First-principles data

Crystal; System; Functional; Remark; Result
amorphous oxide of Ga and Zn in the atomic ratio 1:1; "O atom (bonded to 2 Ga and 1 Zn; 3.49 Å from the defect) at an O vacancy holding one H (charge +1; as H on metal; the missing O was bonded to 2 Ga and 1 Zn; nearest metals Ga at 1.8 Å, Zn at 2.0 Å, Ga at 3.1 Å, Ga at 3.5 Å and Zn at 3.6 Å)"; LAK on r²SCAN geometries; "such values missed their lab check; a learned potential made the glass"; ¹⁷O quadrupolar coupling constant C_Q 5.79 MHz
gas-phase dissociative ionization e⁻ + YEt2(NH2) → YEt(NH2) + C2H5⁺ + 2 e⁻; -; PBE0-D3(BJ)//ωB97X-D3(BJ); not checked against measurements; reaction threshold energy from thermochemistry at 0 K 10.76 eV